formula; symmetry; case; functional; mean outward shift of the defect site's first shell of neighbours [Å]; largest shift of a host atom [Å]
CaFeIrP2; I-4m2; neutral P on the Fe site, simulation box of 25 atoms; DFT (r2SCAN); 0.285; 0.290
Ta2MoRh9; P4/mmm; neutral Rh vacancy (site 2 of 4), 48-atom cell; DFT (r2SCAN); -0.043; 0.091
Pb3SnS4; Pmn21; neutral missing Pb atom (site 1 of 2), simulation box of 32 atoms; hybrid DFT (HSE06); 0.280; 0.809
K2CdPbO4; P2/m; neutral missing K atom (site 2 of 2), simulation box of 32 atoms; DFT (r2SCAN); 0.060; 0.142
CaPtAs; P-6m2; neutral missing As atom, simulation box of 24 atoms; DFT (r2SCAN); 0.137; 0.137
SrAg7Zn5; C2; neutral missing Ag atom (next to 7 Ag, 1 Sr and 6 Zn), simulation box of 26 atoms; DFT (r2SCAN); -0.022; 0.141
SnTiF6; C2/c; neutral Sn on the Ti site, simulation box of 48 atoms; DFT (r2SCAN); 0.103; 0.206
ordered ZnS0.5Se0.25Te0.25; P3m1; neutral missing Te atom (site 1 of 2), simulation box of 48 atoms; DFT (r2SCAN); -0.374; 0.667
VCr3; P4/mmm; neutral Cr-on-V antisite, 32-atom cell; DFT (r2SCAN); -0.019; 0.019
ordered PbHf0.5Ti0.5O3; Cm; neutral missing Pb atom (site 2 of 2), simulation box of 30 atoms; DFT (r2SCAN); 0.283; 0.366
Ba2BiNbO6; R3; neutral Nb-on-Ba antisite (site 1 of 2), 30-atom cell; DFT (r2SCAN); -0.676; 0.917
Ca2SbAt; R-3m; neutral missing At atom, simulation box of 28 atoms; DFT (r2SCAN); -0.013; 0.018
La3Cu4P4O2; I4/mmm; neutral missing P atom (5-fold site), simulation box of 26 atoms; DFT (r2SCAN); 0.111; 0.173
ordered HgS0.5Se0.5; P3m1; neutral missing Hg atom (next to 1 S and 3 Se), simulation box of 36 atoms; DFT (r2SCAN); -0.267; 0.300
CaMg14Zr; P-6m2; neutral missing Mg atom (next to 1 Ca, 10 Mg and 1 Zr), simulation box of 32 atoms; DFT (r2SCAN); -0.140; 2.023
Sr2N2Cl; C2/c; neutral N vacancy, 30-atom cell; DFT (r2SCAN); -0.634; 0.634
Zr2TaNbTe8; P-3m1; neutral Nb-on-Zr antisite, 36-atom cell; r2SCAN+D3(BJ); -0.048; 0.051
half-Heusler NiMnSb; -; neutral Sb on the Ni site, simulation box of 24 atoms; DFT (r2SCAN); 0.264; 0.319
SrHfCu4Al2; P-6m2; neutral Hf on the Cu site (11-fold site), simulation box of 32 atoms; DFT (r2SCAN); 0.136; 0.484
Zr2Nb; P4/nmm; neutral Zr-on-Nb antisite, 24-atom cell; DFT (r2SCAN); 0.039; 0.069
Co6NiGe4; P3m1; neutral missing Co atom (site 1 of 6), simulation box of 33 atoms; DFT (PBEsol); -0.028; 0.130
Y2GaSi2; P4/mbm; neutral Si on the Ga site, simulation box of 30 atoms; DFT (r2SCAN); -0.021; 0.021
ordered In0.75Al0.25Sb; C2; neutral Al on the Sb site (next to 2 Al and 2 In), simulation box of 48 atoms; DFT (r2SCAN); -0.142; 0.230
NbZn2Ga; P4/mmm; neutral missing Nb atom, simulation box of 32 atoms; DFT (r2SCAN); -0.068; 0.069